Computed values

SevenNet-l3i5+D3(BJ) (machine-learned potential) run on C6HI2N3O6 (space group #5) (remark: without LO-TO splitting) finished: highest phonon wavenumber at q = 0 (without LO–TO splitting) = 3150 cm^-1
PET-MAD-S 1.6 (machine-learned potential) run on Al3CuAg2 (space group #156) finished: incompressibility = 98 GPa
HSE06 run on TaNaF6 (space group #225), (111) plane strained biaxially by +3% finished: V/N = 18.9 Å³/atom
optPBE-vdW run on AlNaSe2 (space group #140) finished: incompressibility = 30 GPa